Task: estimate the r²SCAN result for a Co2La4Sn5(20-1) slab [C2/m, No. 12] (a half-occupied layer of Sn termination above La).
Answer: isotropic surface stress f (tensile positive) 0.5 N/m

Q: What does r²SCAN give for a Ge2Ru2Sr(103) slab [I4/mmm, No. 139] (Ru termination above Ge)?
A: The isotropic surface stress f (tensile positive) is 1.0 N/m.

Task: estimate the r²SCAN result for a BeLiP(101) slab [P4/nmm, No. 129] (Li termination above Be).
Answer: isotropic surface stress f (tensile positive) 0.6 N/m

Q: What does r²SCAN give for an Al3Mn(112) slab [I4/mmm, No. 139] (Al3Mn termination above Al3Mn)?
A: The isotropic surface stress f (tensile positive) is 3.0 N/m.

Task: estimate the r²SCAN result for an Al4Pt4Sr3(110) slab [I-43m, No. 217] (a half-occupied layer of Sr termination above Pt).
Answer: isotropic surface stress f (tensile positive) 0.5 N/m

Task: estimate the r²SCAN result for a Cu2O4Sc(110) slab [C2/c, No. 15] (a half-occupied layer of Cu termination above ScO).
Answer: isotropic surface stress f (tensile positive) -0.2 N/m

Q: What does r²SCAN give for a NbP2S8(001) slab [P-4n2, No. 118] (2 S termination above P)?
A: The isotropic surface stress f (tensile positive) is -0.1 N/m.

Q: What does r²SCAN give for a Cu3Ti2(001) slab [I4/mmm, No. 139] (Cu termination above Ti)?
A: The isotropic surface stress f (tensile positive) is 2.9 N/m.

Q: What does r²SCAN give for an Al7Fe2LaMg(010) slab [Pbam, No. 55] (Al termination above LaAl2)?
A: The isotropic surface stress f (tensile positive) is 0.6 N/m.

Q: What does r²SCAN give for an AlGa2Rh4Y(10-11) slab [R-3m, No. 166] (a half-occupied layer of Y termination above Rh)?
A: The isotropic surface stress f (tensile positive) is 3.7 N/m.

Task: estimate the r²SCAN result for the (112) surface of Pt3Sb [I4/mmm] (ending in half a plane of Pt over Pt).
Answer: isotropic surface stress f (tensile positive) 4.6 N/m

Task: estimate the r²SCAN result for a La2Mg6Y(10-10) slab [P6/mmm, No. 191] (LaMg2 termination above YMg2).
Answer: isotropic surface stress f (tensile positive) 0.6 N/m

Q: What does r²SCAN give for a Co5PtS8(110) slab [F-43m, No. 216] (a half-occupied layer of S termination above a half-occupied layer of Co, a half-occupied layer of S and Co3PtS4)?
A: The isotropic surface stress f (tensile positive) is 0.4 N/m.

Task: estimate the r²SCAN result for a Ca3Cu2O5(011) slab [Immm, No. 71] (a half-occupied layer of O termination above Cu, O and Ca).
Answer: isotropic surface stress f (tensile positive) -0.1 N/m

Q: What does r²SCAN+U give for an AgF5Ni(100) slab [C2/c, No. 15] (F termination above F and AgNiF)?
A: The isotropic surface stress f (tensile positive) is 0.5 N/m.

Q: What does r²SCAN give for the (100) surface of γ-Au5Zn8 [I-43m] (ending in half a plane of Au over 2 Zn)?
A: The isotropic surface stress f (tensile positive) is 1.3 N/m.

Q: What does r²SCAN+rVV10 give for a BaBi2Mg2(103) slab [I4/mmm, No. 139] (Mg termination above Bi)?
A: The isotropic surface stress f (tensile positive) is 0.7 N/m.

Task: estimate the r²SCAN+rVV10 result for the (100) surface of AgSb2F12 [P-1] (ending in F over 2 F).
Answer: isotropic surface stress f (tensile positive) 0.2 N/m

Task: estimate the r²SCAN result for a Ge4Nb3Sc2(001) slab [Pnma, No. 62] (Nb termination above 2 Ge).
Answer: isotropic surface stress f (tensile positive) 1.2 N/m

Task: estimate the r²SCAN result for an AuPtSn2Sr(100) slab [P4/nmm, No. 129] (AuPtSn2Sr termination above AuPtSn2Sr).
Answer: isotropic surface stress f (tensile positive) 1.8 N/m

Q: What does r²SCAN give for a Sn2Zr(111) slab [Fddd, No. 70] (Sn termination above Sn and Zr)?
A: The isotropic surface stress f (tensile positive) is 1.9 N/m.

Q: What does r²SCAN give for a Cl3Nd3O6U(11-20) slab [P63/m, No. 176] (Cl termination above Cl, a half-occupied layer of Nd, 2 O and Nd) (remark: 4f levels left out)?
A: The isotropic surface stress f (tensile positive) is 0.3 N/m.

Task: estimate the r²SCAN result for a F2OTe(10-1) slab [P21, No. 4] (F termination above F, 2 Te and O).
Answer: isotropic surface stress f (tensile positive) 0.2 N/m

Q: What does r²SCAN give for an InNi2Y2(110) slab [P4/mbm, No. 127] (a half-occupied layer of In termination above Y)?
A: The isotropic surface stress f (tensile positive) is 0.9 N/m.